Computed values

crystal  space group  case  method  remark  result
hydroxylated α-cristobalite SiO2(101) surface with a single-silanol density of 4.9 OH/nm²  -  etch step (*O)2SiF2 + HF(g) + H2O(g) → (*O)SiF3 + *OH + H2O(g) (HF breaking the Si-O back bond, with H2O as the proton's relay; once the site has reacted with 1 HF), 1.63 nm² supercell  rev-vdW-DF2//r2SCAN+rVV10  not checked against measurements  pre-reaction coadsorption energy of both molecules, negative when bound -1.24 eV; reaction energy ΔE = E(separated products) − E(separated reactants) -0.30 eV; ΔE_rxn (separated reactants → separated products, most favourable site found) -0.44 eV; reaction energy to the adsorbed products, referenced to the separated reactants, excluding desorption -0.90 eV; desorption energy of the product molecule 0.60 eV
t-phase Hf0.5Zr0.5O2 (P42/nmc) with 6.25% Lu (cation-site basis) and 1.56% compensating O vacancies (O-site basis)  -  stress-free, Hf15Zr15Lu2O63 SQS supercell, one configuration  LDA  not checked against measurements  average high-frequency dielectric constant ε_∞ 5.35
In-Ga-Zn oxide (amorphous, 2:1:1 metal atomic ratio)  -  O atom (bonded to 3 In and 1 Zn; 3.62 Å from the defect) at an O vacancy holding one H (charge +1; as H on metal; the missing O was bonded to 1 In, 1 Ga and 1 Zn; nearest metals Ga at 1.7 Å, Zn at 2.1 Å, In at 2.1 Å, In at 3.6 Å and In at 3.8 Å)  r²SCAN  such values missed their lab check; a learned potential made the glass  ¹⁷O quadrupolar coupling constant C_Q 3.10 MHz; EFG tensor asymmetry 0.78
Si–N bond-breaking reaction between OH⁻ and a cluster mimicking silicon nitride (Si(NH2)(OH)2-N(SiH3)2) under aqueous conditions  -  3 additional explicit H₂O, etchant at 1 mol L⁻¹, associative reaction path  ωB97M-V/C-PCM//B3LYP-D4  this method missed its lab check; the change with temperature is unreliable; ωB97M-V's Si-N barriers are far below those from measured etch rates  base-10 logarithm of the per-bond Eyring rate in s⁻¹ at 80 °C and an etchant concentration of 1 mol L⁻¹ 4.2
Pt  No. 225  free-standing 0.78 nm thick (100) film, number of atomic layers N = 4  PBEsol + non-self-consistent spin-orbit coupling  -  g(E_F), electronic density of states per atom at the Fermi level 1.77 states/(eV atom)
the gas-phase ion-pair formation e⁻ + RuH2 → RuH⁺ + H⁻ + e⁻  -  -  B2GP-PLYP-D3(BJ)//ωB97X-D3(BJ)  not checked against measurements; a ground state's spin is unsure  thermochemical reaction threshold ΔE(0 K) 10.21 eV
monoclinic HfO2  -  Al incorporated on the Hf sublattice adjacent to an O monovacancy (Al_Hf–V_O), charge 0, spin 1/2, on the O site with 3 Hf at a mean 2.08 Å, about C1 symmetry, nucleus: O with 3 Hf at 2.06 to 2.10 Å, 2.1 Å from the atom with the most spin  PBEsol on HSE06 geometries  -  isotropic ¹⁷O hyperfine constant A_iso -6.24 MHz; ¹⁷O dipolar hyperfine coupling T (A∥ = a_iso + 2T) -2.89 MHz; eQV_zz/h at the ¹⁷O nucleus -1.16 MHz; N↑ − N↓ in the atom's Voronoi cell 0.051 electrons
the reaction Mo(CH2CHCH2)(Cp)* → Mo(CH2CHCH2)* + (Cp)* on Mo(321)  -  -  r2SCAN+rVV10//rev-vdW-DF2  the same calculation in rev-vdW-DF2 missed its lab check; the barrier may be too low, as DFT didn't follow the whole path; the barrier may be far too high, as the path may not begin at the reactant's lowest pose  barrier height from the adsorbed reactant to the transition state 1.05 eV
W5Si3  I4/mcm  W vacancy  r2SCAN + transition-state theory with r2SCAN vibrations  this method missed its lab check on diffusion in compounds  log10 D_d ∥ c (defect diffusivity in cm²/s, T = 300 °C) -26.9
ion-pair process e⁻ + Ni(CO)2(OH2) → [Ni(CO)(OH2)]⁻ + [CO]⁺ + e⁻ (gas phase)  -  -  CCSD(T)//ωB97X-D3(BJ)  not checked against measurements; some of this molecule's thresholds have a large triples correction; spin-contaminated  thermochemical reaction threshold ΔE(0 K) 15.13 eV
Si(111) with one H on each top Si atom  -  etch step F2(g) → F (on a further H) + F (on a further Si), with the surface's Si-H parted, which frees HF (the first reaction of F2 near the Si-H end group's bond of (*Si)3SiH), 1.15 nm² supercell  HSE06-D3(BJ)//r2SCAN+rVV10  not checked against measurements  reaction energy from the separated reactants to the product -6.78 eV
TiSi2(001) (Strukturbericht C54, clean surface)  -  Al atom (in C2H6AlCl; bonded to 2 C and Cl, and to 2 Si and 2 Ti of the surface) of reacted AlMe2Cl (inserted into a surface bond), at a coverage of 0.64/nm²  RPBE ΔSCF on r2SCAN+rVV10 geometries  its lab check passed, but had no case like this; the thin slab distorts; the surface is metastable, as it has a lower form; its calibration, in a metal, may not carry over; other products may be lower  Fermi-referenced Al 2p3/2 XPS binding energy calibrated to a single measured peak 73.67 eV
adlayer of CH3 on the Al-terminated (110) surface of Al3Ti  -  supercell area of 1.4 nm²  RPBE//rev-vdW-DF2  not checked against measurements; the surface itself rearranges; at best metastable in rev-vdW-DF2; may be far too high, as forms that rebuild the surface were set aside  coverage-averaged adsorption energy at 11.4/nm², per adsorbate, negative when stable -0.98 eV; coverage-averaged adsorption energy at 12.9/nm², per adsorbate, negative when stable -0.82 eV; coverage-averaged adsorption energy at 13.6/nm², per adsorbate, negative when stable -0.76 eV
pristine Cu(111)  -  RuO4 adsorbed on a full inhibitor layer of 1-hexyne (bound by BuCCH → C6H9* + ½ H2; 6.1 per nm²), surface cell area 1.48 nm²  rev-vdW-DF2//r2SCAN+rVV10  not checked against measurements; it binds more strongly between the inhibitors; the adsorbed precursor is ionized, so this holds only at about one per cell  energy of molecular adsorption, with negative values meaning bound -0.94 eV
gas-phase dissociative electron attachment e⁻ + tBuOH → (CH3)2COH⁻ + CH3  -  parent molecule: tert-butanol  r2SCAN-D4//ωB97X-D3(BJ)  not checked against measurements  thermochemical reaction threshold ΔE(0 K) 3.38 eV
W(CH3)Cl4 + H → WCl4 + CH4 reaction with all species adsorbed on W(110)  -  -  rev-vdW-DF2  this method missed its lab check; the path may rise further; only an estimate, as no saddle converged  activation barrier from reactants adsorbed at infinite separation 1.39 eV
YCoSi2  No. 63  after r2SCAN structural relaxation, unit cell with c < a < b  HSE06 + Boltzmann transport with a constant mean free path  not checked against measurements  transverse orbital magnetoresistance ratio averaged over three axes for field times mean free path of 100 T nm 1.1 %; transverse orbital magnetoresistance ratio averaged over three axes for field times mean free path of 1000 T nm 35 %; orbital LMR at B × MFP = 100 T nm (mean of three axes) 0.54 %; orbital LMR at B × MFP = 1000 T nm (mean of three axes) 15 %
gaseous MoO2Cl2(AsH3)  -  name: (arsine)dichlorodioxomolybdenum  ωB97M-V//ωB97X-D3(BJ)  -  energy change of the cation on relaxation from the neutral geometry -1.30 eV; negative of the anion's reorganization energy from the neutral geometry (anion fragments into a loose complex) -1.13 eV
t-phase ZrO2 (P42/nmc) with 12.5% Dy (cation-site basis) and 3.12% compensating O vacancies (O-site basis)  -  stress-free, Zr28Dy4O62 SQS supercell, one configuration  HSE06  not checked against measurements; the tetragonal cell is distorted, and is tetragonal only on average  shortest edge length of the pseudo-cubic unit cell 5.129 angstrom; intermediate pseudocubic lattice constant 5.130 angstrom; long-axis lattice parameter of the pseudocubic cell 5.158 angstrom
Zr  P63/mmc  slip by 1/3[1-100] on (0001)  r²SCAN  not checked against measurements  unstable stacking-fault energy, relaxed only along the normal 356 mJ/m²; normalized displacement at the GSFE curve maximum, with atoms relaxed only normal to the fault plane 0.7; maximum restoring stress, relaxation along the plane normal only 4.04 GPa; generalized stacking fault energy (GSFE) at the end of the slip path, relaxed only normal to the fault plane 286 mJ/m²
amorphous HfSiO4  -  one N2 molecule, at one cell's lowest site, centred 2.74 Å from the nearest atom of the undisturbed glass, closest contact N to O 2.69 Å, at rest  r2SCAN+rVV10  a learned potential made the glass  harmonic vibrational frequency of the guest's highest mode with the glass atoms frozen 2490 1/cm; 2nd highest harmonic frequency of the guest (host atoms fixed) 190 1/cm; 3rd highest harmonic normal-mode frequency of the gas species with the glass network fixed 170 1/cm; 4th highest harmonic frequency of the guest (host atoms fixed) 170 1/cm; 5th highest harmonic frequency of the guest (host atoms fixed) 120 1/cm; 6th highest harmonic frequency of the guest (host atoms fixed) 90 1/cm
polar Pca2₁ phase of Hf0.5Zr0.5O2 with 6.25 cat.% Y and 6.25 cat.% Ta  -  zero external stress, single Hf14Zr14Y2Ta2O64 SQS cell, lowest-lying free (unconstrained) switching path found, 32-f.u. cell  LDA  not checked against measurements  barrier height for polarization switching 42.6 meV per formula unit
Si4O5N2 on Si(001)  -  Si atom (bonded to 1 F at 1.64 Å and 3 Si at 2.32 to 2.37 Å; bonded to the added F; 1.0 Å into the Si from the interface) at a Si dangling bond (backed by three Si, a centre of the Pb family) with added F (charge 0; 0.9 Å into the Si from the interface) in a stack  PBEsol ΔSCF on HSE06 geometries  atoms' shifts narrowly missed their lab check; one small model of the interface; the frozen core made Si's shifts 12% too large in test molecules  Si 2p BE shift (zero at the mean line inside defect-free Si) 0.91 eV; ΔE_init(Si 2p) relative to the mean binding energy inside the defect-free Si 0.50 eV; screening contribution to the Si 2p binding-energy shift with respect to the average inside the silicon without the defect 0.41 eV
CCCC on Rh(111)  -  -  r2SCAN+rVV10//rev-vdW-DF2  the same calculation in rev-vdW-DF2 missed its lab check; the slab's lower magnetic state isn't used  formation energy (reference species: CH4(g), H2(g)) 7.35 eV
In-Ga-Zn oxide (amorphous, 1:1:2 metal atomic ratio)  -  O atom (bonded to 1 Ga and 2 Zn; 3.32 Å from the defect) at an O vacancy (charge +2; the missing O was bonded to 1 Ga and 2 Zn; nearest metals Zn at 2.4 Å, Zn at 2.5 Å, Ga at 3.0 Å, Zn at 3.6 Å and Zn at 3.6 Å)  r²SCAN  such values missed their lab check; a learned potential made the glass  ¹⁷O quadrupolar coupling constant C_Q 5.72 MHz; EFG tensor asymmetry 0.39
gas-phase reaction Si(CH3)3(N(CH3)2) → SiH(CH3)3 + CH3NCH2  -  -  rev-vdW-DF2//PBE0-D3(BJ)  not checked against measurements  ΔH_r(T = 298 K) 136.6 kJ/mol
amorphous Al2O3 with 7.2 OH per nm²  -  bis(tert-butylimido)bis(dimethylamido)molybdenum adsorbed on a full inhibitor layer of acetylacetone (enol) (bound by Hacac + OH* → C5H7O2* + H2O; 3.6 per nm²), 1.11 nm² cell  transition-state theory on ωB97M-V//r2SCAN+rVV10  not checked against measurements; crowded by its periodic images; one patch of a glass that a learned potential made; the slab has a lower form; with estimated vibrations  log10 of the first-order rate constant for molecular desorption in s⁻¹ at 150 °C 10.2; log10 of the first-order rate constant for molecular desorption in s⁻¹ at 250 °C 12.0
zinc blende GaAs  -  Nb incorporated on the Ga sublattice (Nb_Ga), 1×10^20 uncharged defects per cm³, each with 2 unpaired electrons  PBEsol (partly with r2SCAN force constants) + T-matrix and Boltzmann transport  the same calculation in r2SCAN missed its lab check; leaves out scattering by the defect's spin or reorientation; from a small supercell, whose images affect the defect strongly  κ_L (300 K, defect mass perturbation only) 34.3 W/m-K; lattice thermal conductivity κ_L at 300 K including only the force-constant perturbation of the defect 25.8 W/m-K
Si–O bond cleavage in SiF3-OSi(OH)3 (SiO2 cluster model) by HF with HCl in aqueous solution  -  3 more waters included explicitly, 1 mol dm⁻³ etchant with its components already associated, proceeds associatively  PBE0-D3(BJ)/SMD//B3LYP-D4  this method missed its lab check; the change with temperature is unreliable  log10(k_Eyring/s⁻¹) per bond at 80 °C with 1 mol/L pre-associated etchant 5.6
gas-phase proton-transfer reaction WOF4 + N2H4 → WO(NH2NH)F3 + HF  -  -  ωB97M-V//ωB97X-D3(BJ)  -  Eckart tunneling correction factor for the highest transition state at 100 °C 1; Eckart tunneling correction factor for the highest transition state at 200 °C 1; Eckart tunneling correction factor for the highest transition state at 300 °C 1; Eckart tunneling correction factor for the highest transition state at 400 °C 1
wurtzite GaN  No. 186  Ge incorporated on the Ga sublattice adjacent to a Ga monovacancy (Ge_Ga–V_Ga), charge +1, spin 3/2, about C1 symmetry, nucleus: N with 3 Ga at 1.92 to 1.94 Å, 3.6 Å from the atom with the most spin, mean of 2 alike  HSE06  the ground state is unsure  atomic p spin population ρ_p (PAW sphere) 0.544 electrons
β-Si3N4(0001) slab with 6.0 NH2 and 6.0 NH surface sites per nm²  -  reaction N-H* + SiHCl3 → N-SiCl3* + H2 (first ligand exchange), cell area 1.50 nm²  transition-state theory on RPBE//r2SCAN+rVV10  r2SCAN+rVV10 missed its lab check on barriers  log10 of the number of barrier crossings per second per free site from the gas at 1 Torr and 100 °C -23.4; log10 of the number of barrier crossings per second per free site from the gas at 1 Torr and 200 °C -18.4; log10 of the number of barrier crossings per second per free site from the gas at 1 Torr and 300 °C -15.1; log10 of the number of barrier crossings per second per free site from the gas at 1 Torr and 400 °C -12.8